compound, symmetry, system, functional, remark, result
Ba₂LaTaO₆, "R-3, no. 148", "phosphorus substituting for oxygen, sublattice concentration 1/18", r2SCAN meta-GGA, -, total spin moment per cell 1 μ_B; largest atomic spin magnetic moment 0.523 μ_B
Ta₂NbFe₈Ga, "P3m1, no. 156", "neutral tantalum vacancy (next to 12 Fe, 3 Ga and 1 Nb), 36 atoms/cell", TASK, doubtful: the result may have an error that comes from the set-up or the analysis, total spin moment per cell 19.17 μ_B
SrB₂MnO₆, "R-3, no. 148", "sulfur substituting for oxygen, sublattice concentration 1/24", DFT (PBEsol), -, total spin moment per cell 12 μ_B; largest atomic spin magnetic moment 2.550 μ_B
Mg₂FeCo₃, "R-3m, no. 166", "gallium substituting for cobalt, sublattice concentration 1/12", DFT (PBEsol), doubtful, total spin moment per cell 21.39 μ_B
Cu6MnWSe8, P-4m2, "P substituting for Se (next to 3 Cu and 1 Mn), 1 in 16", r2SCAN+rVV10, -, total spin moment per cell 5 μ_B; largest atomic spin magnetic moment 3.551 μ_B
LaOH, "F-43m, no. 216", "phosphorus substituting for oxygen, sublattice concentration 1/8", MVS, -, total spin moment per cell 0.999 μ_B; largest atomic spin magnetic moment 0.294 μ_B
Ba2FeGe2O7, P-421m, "Ga substituting for Ge, 1 in 8", r2SCAN+rVV10, -, total spin moment per cell 17 μ_B; largest atomic spin magnetic moment 3.571 μ_B
ZnO, "I4cm, no. 108", "nickel substituting for zinc, sublattice concentration 1/16", OFR2, -, total spin moment per cell 2 μ_B; largest atomic spin magnetic moment 1.571 μ_B
SrWF₅, "C2/c, no. 15", "molybdenum substituting for tungsten, sublattice concentration 1/4", r2SCAN meta-GGA, doubtful, total spin moment per cell 12 μ_B; largest atomic spin magnetic moment 1.945 μ_B
In₂Ga₄P₃Sb₃, "P3m1, no. 156", "neutral indium vacancy (next to 3 P and 1 Sb), 48 atoms/cell", r2SCAN meta-GGA, "doubtful: the moment doesn't fit the electron count, so bands are partly filled on this k-mesh", total spin moment per cell 0.778 μ_B; largest atomic spin magnetic moment 0.079 μ_B
Cs₂Sr₂PAs, "P4mm, no. 99", "silicon substituting for arsenic, with 25% silicon", TPSS, -, total spin moment per cell 1 μ_B
Al₂O₃, "Pbcn, no. 60", "arsenic substituting for oxygen (site 1 of 2), sublattice concentration 1/24", r2SCAN meta-GGA, -, total spin moment per cell 1 μ_B; largest atomic spin magnetic moment 0.313 μ_B